Compound, Symmetry, Case, Functional, Remark, Result
Si, -, "C substitutional neighboring the N interstitial (C_Si–N_i), charge-state-specific ground-state geometry", HSE06 hybrid DFT, -, "formation enthalpy change ΔH_f of the defect (q = +1, E_F = E_VBM) at -1.5% hydrostatic volumetric strain -174 meV; formation enthalpy change ΔH_f of the defect (q = +1, E_F = E_VBM) at +1.5% hydrostatic volumetric strain 168 meV; formation energy relative to the unstrained crystal at -2% biaxial strain in the (001) plane, most stable orientation, defect charge +1, Fermi energy at the valence band edge -591 meV; formation energy relative to the unstrained crystal at +2% biaxial strain in the (001) plane, most stable orientation, defect charge +1, Fermi energy at the valence band edge 248 meV; formation energy at -1% strain under [110] uniaxial stress relative to the unstrained crystal, charge state +1, energetically most favourable orientation, Fermi level at the valence band maximum -153 meV; formation energy at +1% strain under [110] uniaxial stress relative to the unstrained crystal, charge state +1, energetically most favourable orientation, Fermi level at the valence band maximum 47 meV"
an O vacancy near the interface of amorphous Al2O3 on amorphous InGaZn4O7, -, "6.4 Å into the amorphous InGaZn4O7 from interface 1, total charge +1, reaction: H in the O vacancy → the vacancy + H on a nearby anion", HSE06 + transition-state theory with a kT/h prefactor, one path at one site in one model; not checked against measurements, log10 of the ZPE-corrected forward rate constant in s⁻¹ at 125 °C 1.2; log10 of the ZPE-corrected forward rate constant in s⁻¹ at 400 °C 6.2
polar orthorhombic (Pca21) HfO2 with N on 3.12% of the anion sites and compensating vacancies on 1.56% of the O sites, -, "Hf32O61N2 cell, single-domain (111) film at +2% equibiaxial strain, index 1 for the long axis and 3 for the direction of polarization with respect to fluorite", r2SCAN+rVV10, not checked against measurements, stiffness matrix element C44 86 GPa; stiffness matrix element C55 73 GPa; stiffness matrix element C66 113 GPa
amorphous SiO2 with 4.1 OH/nm², -, "band of the bend of OH bonded to Si (one mode per cell) at the reacting site after the step O-H* + SiPh(OMe)3 → O-SiPh(OMe)2* + MeOH, supercell cross-section 1.5 nm²", r2SCAN+rVV10, "not checked against measurements; one small patch, and a learned potential made the glass; the product may have lower forms", out-of-plane IR intensity per cell 21 km/mol
a-InGaZnO (In:Ga:Zn = 1:1:4), -, "Zn atom (bonded to 4 O at 1.91 to 2.02 Å), defect-free quenched configuration #1", r2SCAN meta-GGA, such values missed their lab check; a learned potential made the glass, ⁶⁷Zn quadrupolar coupling constant C_Q 14.6 MHz; quadrupole asymmetry parameter η 0.73
TiBr4 adsorbed on β-Si3N4(0001) with 6.0 NH2 and 6.0 NH per nm², -, "coverage 0.67 per nm², intact", r2SCAN+rVV10, -, slab deformation energy 0.70 eV; energy cost of distorting the adsorbate from its free geometry to its adsorbed geometry 1.74 eV; interaction energy of the deformed adsorbate and surface -3.32 eV; E_c^nl contribution to E_ads -0.48 eV; ΔE_ZPE on adsorption 0.01 eV; largest harmonic wavenumber of the adsorbed species 356 cm^-1
an O vacancy holding two H in amorphous In-Zn oxide (In:Zn = 5:1), -, "Fermi level at the conduction band minimum, against ½O2 and ½H2", HSE06 (relaxed in HSE06), a learned potential made the glass; not checked against measurements, "σ(E_f) over sites, q = +2 0.36 eV; σ(E_f) over sites, q = 0 0.41 eV"
CrB-type HfAl, Cmcm, "r2SCAN structure, axes a < c < b", HSE06 + Boltzmann transport with a constant mean free path, not checked against measurements, "three-axis average of the transverse orbital MR at a field-mean free path product of 100 T nm 0.95 %; three-axis average of the transverse orbital MR at a field-mean free path product of 1000 T nm 28 %; orbital Δρ/ρ (B ∥ I, three-axis average, Bℓ = 100 T nm) 0.49 %; orbital Δρ/ρ (B ∥ I, three-axis average, Bℓ = 1000 T nm) 12 %"
"a-Si:H (10% H, H12Si108 cell)", -, "one CH4 molecule, solute at rest in its lowest-energy site in one amorphous cell, centred 2.09 Å from the nearest atom of the solute-free host, minimum solute–host separation r(H–H) = 2.06 Å", r2SCAN+rVV10, a learned potential made the glass, "largest harmonic wavenumber of the guest species with the host immobilized 3140 cm^-1; 2nd highest harmonic frequency of the guest (host atoms fixed) 3140 cm^-1; 3rd highest guest harmonic frequency in the frozen-host approximation 3120 cm^-1; guest harm. vib. freq. (4th highest, glass fixed) 3000 cm^-1; guest harm. vib. freq. (5th highest, glass fixed) 1520 cm^-1; guest harm. vib. freq. (6th highest, glass fixed) 1510 cm^-1"
sinoite (Si2N2O), -, "H interstitial (H_i), charge-state-specific ground-state geometry", r2SCAN meta-GGA, not checked against measurements, "trace of the relaxation volume tensor for q = +1, E_F at the VBM -4.0 Å^3; relaxation volume in charge state +1 with the Fermi level at the conduction band minimum 6.6 Å^3; gradient of formation energy against tensile biaxial strain, (001) plane, charge +1, p-type limit (E_F at VBM) 69 meV/%; dE^f/dε under [100] uniaxial tension, charge state +1, E_F = E_V 32 meV/%"
the aqueous cleavage of the Zr-O bond of ZrF3-OZr(OH)3 (a cluster model of ZrO2) by water, -, "3 further explicit waters, in pure water, hydrolysis", ωB97M-V/C-PCM//B3LYP-D4, "this method missed its lab check; the change with temperature is unreliable; the metal has fewer neighbors than in many solids, so may react far more easily than its film; the metal may hold too few waters; ωB97M-V's barriers on metals are below measured ones; forms with a further bridge, which can be much lower, were left out", per-bond log10 TST rate (rate in s⁻¹) in water alone at T = 80 °C 5.2; per-bond log10 TST rate (rate in s⁻¹) in water alone at T = 160 °C 6.5
a-InGaZnO (In:Ga:Zn = 1:3:2), -, "O atom (bonded to 2 Ga and 1 Zn; 2.64 Å from the defect) at an O vacancy (charge +2; the missing O was bonded to 2 In and 1 Ga; nearest metals Ga at 2.0 Å, Ga at 2.4 Å, In at 2.4 Å, In at 3.0 Å and Ga at 3.0 Å)", HSE06 on r2SCAN geometries, such values missed their lab check; a learned potential made the glass; includes a lasting rearrangement of the glass, ¹⁷O quadrupole coupling C_Q (eQV_zz/h) 4.72 MHz
beta-Ga2O3, "C2/m, No. 12", "Zr incorporated on the Ga sublattice (Zr_Ga), +1 charge state, on the gallium site with 6 oxygen neighbors between 1.94 and 2.07 Å", r2SCAN meta-GGA, "such values missed their lab check, which had only other elements", "mean initial-state Ga 2p binding energy shift of 2 atoms at 3.1 Å from the defect centre, relative to the pristine crystal 0.47 eV; mean initial-state Ga 2p binding energy shift of 2 atoms at 3.2 Å from the defect centre, relative to the pristine crystal 0.40 eV; mean initial-state Ga 2p binding energy shift of 2 atoms at 3.3 Å from the defect centre, relative to the pristine crystal 0.50 eV; initial-state Ga 2p ΔBE referenced to the defect-free host (1 atom, distance to defect center 3.4 Å, algebraic minimum over 2 nonequivalent sites at that distance) 0.35 eV; initial-state ΔE_B(Ga 2p) w.r.t. perfect crystal (one atom at r = 3.4 Å from defect center, higher-valued of 2 site types at this r) 0.42 eV"
"loss of one F atom from adsorbed MoF2 to the Mo(110) surface, leaving MoF* and F*, at a carbon precoverage of 10.7 atoms per nm²", -, cell cross-section 1.12 nm^2, RPBE//rev-vdW-DF2, "this method puts whole depositions too far uphill; the surface itself rearranges; the layer rearranges into a higher form than its reference, and a lower one may exist; the layer rearranges into a lower form than its reference; the layer has a lower arrangement that the search missed; may include a further rebuilding of the surface", ΔE of reaction with adsorbates at infinite separation 0.02 eV
reaction Ru(tmm)(CO)* → Ru(CO)* + tmm* on Al-terminated RuAl(100), -, tmm: trimethylenemethane, rev-vdW-DF2, this method missed its lab check; DFT didn't follow the whole path; an earlier saddle may be higher, energy barrier for the surface reaction from the adsorbed initial state 0.97 eV
thermal ALD of Rh on Rh(211) using CpRh(C2H4)2 followed by H2O, -, "doses: 10 Pa for 2 s then 100 Pa for 10 s, with 5 s purges", a mean-field microkinetic model on rev-vdW-DF2 (worse than guessing on published processes), "this model missed its lab check; every site acts as a step edge in the model; the precursor already loosens a ligand as it lands; the model has no sink for the precursor's carbon, so any that stays limits growth; no growth of Rh, with solid C favoured; that may be false, as this functional puts deposition too far uphill", net areal density of Rh atoms added per cycle at 200 °C 0.00 atoms/nm²
Al2Ca, Fd-3m, Al vacancy, PBEsol + dilute-defect thermodynamics with r2SCAN vibrations, the same calculation in r2SCAN missed its lab check on diffusion in compounds, "log10 of the equilibrium defect concentration per lattice site at 400 °C in the stoichiometric crystal -8.8; lg c_d at thermal equilibrium, 400 °C, +0.2 at.% Al off stoichiometry, c_d per lattice site -10.9; lg c_d at thermal equilibrium, 400 °C, +0.2 at.% Ca off stoichiometry, c_d per lattice site -6.4"
amorphous In-Ga-O with In:Ga = 1:1, -, "Ga atom (bonded to 5 O; 2.95 Å from the defect) at interstitial H (charge +1; as a hydroxyl; nearest metals In at 2.7 Å, In at 2.7 Å, In at 2.9 Å, Ga at 2.9 Å and In at 3.0 Å)", r2SCAN meta-GGA, such values missed their lab check; a learned potential made the glass, C_Q(⁷¹Ga) 19.0 MHz; quadrupole asymmetry parameter η 0.35
gas-phase reaction SbH2(NH2) → SbH2 + NH2, -, -, a collision-limit estimate on PBE0-D3(BJ), not checked against measurements, "log10 k_∞ (s⁻¹), upper bound, 200 °C -9.8; log10 k_∞ (s⁻¹), upper bound, 300 °C -5.1; log10 k_∞ (s⁻¹), upper bound, 400 °C -1.8"
4H-SiC, -, "N interstitial (N_i), charge-state-specific ground-state geometry", r2SCAN meta-GGA, not checked against measurements, "min eig(P_ij), elastic dipole tensor, q = -1, E_F − E_VBM = 0 (positive for expansion) 5.8 eV; elastic dipole tensor, middle principal component, q = -1, E_F at VBM, positive if the defect expands the lattice 6.0 eV; largest elastic dipole eigenvalue at charge -1, Fermi energy at the valence-band maximum (positive if the lattice expands) 34.2 eV"
a-InGaZnO (In:Ga:Zn = 3:1:1), -, "O atom (bonded to 3 In and 1 Zn; 3.93 Å from the defect) at interstitial H (charge -1; as H on metal; nearest metals Zn at 1.7 Å, In at 1.9 Å, Zn at 2.3 Å, In at 2.7 Å and In at 3.3 Å)", HSE06 on r2SCAN geometries, such values missed their lab check; a learned potential made the glass; usually not the lowest form at this charge; includes a lasting rearrangement of the glass, ¹⁷O quadrupole coupling C_Q (eQV_zz/h) 2.65 MHz
bare TiN(100), -, "surface Ti atom (bonded to 5 N, and to Cl of the adsorbate; 0.1 Å above the adsorbate-free surface's top heavy atom) beside reacted HCl (split into Cl (on Ti) and H (on Ti)), coverage 0.86 per nm²", r2SCAN+rVV10, other products may be lower, minimum bond distance r_min(Ti–N) 2.13 Å; length of the longest titanium–nitrogen bond 2.20 Å; surface–adsorbate Ti–Cl bond length 2.33 Å
F_O in amorphous In-Ga-Zn-O (In:Ga:Zn = 2:1:1), -, -, HISS, "a learned potential made the glass; not checked against measurements; some sites trap no further electrons; some of its traps are shallow in r2SCAN, and may ionise in a larger cell", standard deviation over sites of the Fermi level at which charge states +1 and -1 have equal formation energy 0.40 eV
aqueous-phase HCO3⁻, -, "singlet, protonated at O; ligand, in any protonation state: carbonate", B3LYP-D4/C-PCM with no outer waters, -, O-H bond distance (most positive H) 0.972 Å; zero-point vibrational energy 67.7 kJ mol⁻¹